amorphous In-Ga-Zn-O (In:Ga:Zn = 2:1:2), O atom (bonded to 1 Ga and 3 Zn; 2.91 Å from the defect) at interstitial H (charge -1; as a hydroxyl; nearest metals Zn at 2.3 Å, Ga at 2.5 Å, Ga at 2.5 Å, Zn at 2.6 Å and Zn at 2.8 Å) by r²SCAN (remark: such values missed their lab check; a learned potential made the glass; metals trap two of the electrons, and in HSE06 such forms are almost never as stable as charge +1) => nuclear quadrupole coupling constant C_Q of ¹⁷O -2.59 MHz, asymmetry η_Q of the quadrupole coupling tensor 0.77
CH2CO* → CH2C* + O* on Mo(321) by optB88-vdW//rev-vdW-DF2 (remark: the same calculation in rev-vdW-DF2 missed its lab check) => forward activation barrier from the adsorbed reactant 0.31 eV, apparent activation barrier, referenced to the gas-phase reactant -2.55 eV
SiBrI3 adsorbed on the Si-terminated (112) surface of tetragonal MoSi2 by RPBE//rev-vdW-DF2 (remark: the same calculation in rev-vdW-DF2 missed its lab check) => adsorption energy ΔE_ads (exothermic negative) 0.28 eV, formation energy w.r.t. HBr(g) + SiH4(g) + HI(g) + H2(g) -2.11 eV
amorphous oxide of In and Ga in the atomic ratio 1:1, In atom (bonded to 5 O; 3.35 Å from the defect) at an O vacancy holding two H (charge +2; as one H on metal and a hydroxyl; the missing O was bonded to 1 In and 2 Ga; nearest metals In at 2.0 Å, Ga at 2.2 Å, Ga at 2.2 Å, Ga at 3.2 Å and In at 3.3 Å) by r²SCAN (remark: not checked against measurements; a learned potential made the glass; the structure isn't a minimum in HSE06; without the cell's charged background, about 0.2 eV higher per unit of positive charge; with the core hole its sign may differ) => initial-state In 1s core-level shift (CLS) from the mean In binding energy in the defect-free film 0.64 eV, initial-state In 1s core-level binding energy shift relative to the same atom in the defect-free structure 0.02 eV
gas-phase dissociative ionization e⁻ + SnCpMe3 → SnMe3 + Cp⁺ + 2 e⁻ by ωB97M-V//ωB97X-D3(BJ) (remark: not checked against measurements) => 0 K thermochemical limit for the reaction 10.76 eV
gaseous TeO2Br⁺, singlet, rearranged, cation of: bromodioxotellurium by ωB97X-D3(BJ) => minimum internuclear distance r_min(Te–O) 1.909 Å, distance between the tellurium and bromine atoms 2.363 Å
non-crystalline SiO2 with 4.1 OH groups per square nanometre and Ru(CO)3(tmm·H) grafted onto O by reaction of Ru(tmm)(CO)3 with a surface O-H group, reaction Ru(CO)3(tmm·H)* + H2 → Ru(CO)2(tmm·H)(H2)* + CO, 1.45 nm² cell by rev-vdW-DF2//r2SCAN+rVV10 (remark: not checked against measurements; a lower path may exist; one patch of a glass that a learned potential made; the ligand could probably leave far faster unaided; the slab has a lower form) => activation barrier relative to the adsorbed state 1.48 eV, ΔE‡ relative to the separated reactants 1.39 eV
gas-phase ligand-exchange reaction Pt(CH3)2(CO)2 + BH3 → PtH(CH3)(CO)2 + BH2CH3 by transition-state theory with Eckart tunneling on r2SCAN-D4//ωB97X-D3(BJ) (remark: not checked against measurements; overstated, as the saddle lies below the reactants) => common logarithm of the high-pressure limiting rate coefficient in cm³ molecule⁻¹ s⁻¹ at 100 °C -13.9, common logarithm of the high-pressure limiting rate coefficient in cm³ molecule⁻¹ s⁻¹ at 200 °C -13.8, common logarithm of the high-pressure limiting rate coefficient in cm³ molecule⁻¹ s⁻¹ at 300 °C -13.7, common logarithm of the high-pressure limiting rate coefficient in cm³ molecule⁻¹ s⁻¹ at 400 °C -13.7
β-Si3N4(0001) covered with NH2 (6.0 nm⁻²) and NH (6.0 nm⁻²), band of the umbrella of CH3 bonded to Si (2 modes per cell) at the reacting site after the step N-H* + SiMe3(NMe2) → N-SiMe2(NMe2)* + CH4, 1.5 nm² cell by r2SCAN+rVV10 (remark: such values missed their lab check in r2SCAN+rVV10; the product may have lower forms) => harmonic wavenumber of the lowest mode in the band 1257 1/cm, harmonic wave number of the uppermost mode in the band 1266 1/cm, harmonic vibrational frequency for an electric field normal to the surface 1257 1/cm, harmonic wavenumber for an electric field parallel to the surface 1266 1/cm
AlMe3 adsorbed on bare Al(111), coverage 0.91 per nm², intact by r2SCAN+rVV10 => work function change upon adsorption 0.08 eV
reaction Cu(acac)* → Cu(CH3C(O)CHC(CH2)O)* + H* on Al-terminated θ-CuAl2(001), acac: acetylacetonate by RPBE//rev-vdW-DF2 (remark: this method puts whole depositions too far uphill; the surface itself rearranges) => Δ_rE for separately adsorbed species 0.33 eV
LuNi4As2 (P42/mnm), r2SCAN structure by HSE06 + Boltzmann transport with a constant mean free path (remark: not checked against measurements) => [ρ(B) − ρ(0)]/ρ(0) (orbital, B ⊥ J, mean of three axes, Bλ = 100 T nm) 3.8 %, [ρ(B) − ρ(0)]/ρ(0) (orbital, B ⊥ J, mean of three axes, Bλ = 1000 T nm) 63 %, orbital LMR at B × MFP = 100 T nm (mean of three axes) 1.6 %, orbital LMR at B × MFP = 1000 T nm (mean of three axes) 23 %
O2_ad → 2 O_ad on Rh(211) with a preadsorbed O layer of 16.9 atoms nm⁻², 1.07 nm² cell by RPBE//rev-vdW-DF2 (remark: the surface itself rearranges; the layer rearranges into a higher form than its reference, and a lower one may exist; the layer has a lower arrangement that the search missed; may include a further rebuilding of the surface; the layer is metastable) => forward activation barrier from the adsorbed reactant 0.30 eV
Al2O3, recoiling O atom, corundum structure, bonded to 4 Al, 190-atom cell at 0 K, kicked along [-0.2 -0.8 1 -0.17], 61° from pointing at a bonded neighbour, on a line that passes 0.9 Å from the Al atom 3.1 Å ahead, one trajectory after a recoil of 24.8 eV by HSE06 on r2SCAN geometries (remark: not checked against measurements) => stored defect energy after relaxation 11.18 eV
CHNH2(ads) on Si-terminated TiSi2(111), C54 phase by RPBE//rev-vdW-DF2 (remark: the same calculation in rev-vdW-DF2 missed its lab check) => E_f [CH4(g)/NH3(g)/H2(g) reference] 2.00 eV
gaseous AlCl3, 10 Pa in 100 Pa of N2 by unimolecular rate theory on ωB97M-V//PBE0-D3(BJ) (remark: this method missed its lab check on main-group rates; faster routes may be missing) => decadic logarithm of the maximum total rate coefficient for single-step unimolecular decomposition in s⁻¹ at 100 °C -56.4, decadic logarithm of the maximum total rate coefficient for single-step unimolecular decomposition in s⁻¹ at 200 °C -40.4, decadic logarithm of the maximum total rate coefficient for single-step unimolecular decomposition in s⁻¹ at 300 °C -30.4, decadic logarithm of the maximum total rate coefficient for single-step unimolecular decomposition in s⁻¹ at 400 °C -24.0
cubic CoSi (P213), free-standing 1.08 nm diameter [100] nanowire, 38 atoms per repeat, as Co19Si19 by r²SCAN (remark: not checked against measurements; magnetic here, unlike the bulk, perhaps spuriously) => energy per atom relative to the bulk crystal at 0 K 0.561 eV per atom, excess energy per unit nominal surface area at 0 K 2.30 J m-2
pristine GaAs (110) facet, surface As atom (bonded to H and 3 Ga; 0.4 Å below the adsorbate-free surface's top heavy atom) beside reacted HBr (split into Br (on Ga) and H (on As)), coverage 0.74 per nm² by PBEsol ΔSCF on r2SCAN+rVV10 geometries (remark: its lab check passed, but had no case like this; its calibration, in a metal, may not carry over; other products may be lower) => As 3d5/2 BE (vs. E_vac of the adsorbate-free surface, one-point calibration to experiment) 46.47 eV
gaseous Mo(CO)5(PH3), name: pentacarbonyl(phosphine)molybdenum by ωB97M-V//ωB97X-D3(BJ) (remark: not checked against measurements; far from the other functionals) => adiabatic ionization energy 7.48 eV
pristine TiN (100) facet, C atom (bonded to 3 H and C) of intact adsorbed BuNH2, coverage 0.86 per nm² by r2SCAN ΔSCF on r2SCAN+rVV10 geometries (remark: not checked against measurements) => initial-state part of the C 1s shift (relative to C bonded to 3 H and C in gaseous BuNH2, after adding the adsorbate-free surface's work function) 0.60 eV
the reaction (CH3)3CNH* → (CH3)3CN* + H* on Mo/N-terminated β-Mo2N(001) by rev-vdW-DF2 (remark: this method missed its lab check) => forward activation barrier from the adsorbed reactant 0.98 eV
amorphous In-Ga-Zn oxide (In:Ga:Zn = 5:1:6), Zn atom (bonded to 4 O; to 5 O without the defect; 1.90 Å from the defect) at an O vacancy (charge 0; the missing O was bonded to 1 In, 1 Ga and 2 Zn; nearest metals Ga at 1.7 Å, In at 1.8 Å, Zn at 1.9 Å, Zn at 2.8 Å and Zn at 2.9 Å) by HSE06 on r2SCAN geometries (remark: such values missed their lab check; a learned potential made the glass) => ⁶⁷Zn NQCC (C_Q) -12.7 MHz
gas-phase dissociative ionization e⁻ + SiH2(tBu) → SiH2⁺ + tBu + 2 e⁻ by ωB97M-V//ωB97X-D3(BJ) (remark: not checked against measurements) => 0 K thermochemical limit for the reaction 11.27 eV
silicon (001) with a three-layer germanium overlayer and a clean (2×1) surface, reaction Ge2H6(g) → GeH3* + GeH3* (dissociative adsorption; the two halves go to facing atoms of two dimer rows) at whichever two nearby dimer atoms give the lowest path (bare Ge and bare Ge), 2.36 nm² cell by transition-state theory on r2SCAN+rVV10 (remark: this method missed its lab check on barriers) => base-10 logarithm of the per-site rate (s⁻¹, per free site) of barrier crossing from the gas at 1 Torr and 400 °C 0.6, base-10 logarithm of the per-site rate (s⁻¹, per free site) of barrier crossing from the gas at 1 Torr and 600 °C 0.9, base-10 logarithm of the per-site rate (s⁻¹, per free site) of barrier crossing from the gas at 1 Torr and 800 °C 1.1, base-10 logarithm of the per-site rate (s⁻¹, per free site) of barrier crossing from the gas at 1 Torr and 1000 °C 1.2, log10 k (s⁻¹) for barrier crossing from the adsorbed state, 400 °C 7.1, log10 k (s⁻¹) for barrier crossing from the adsorbed state, 600 °C 8.2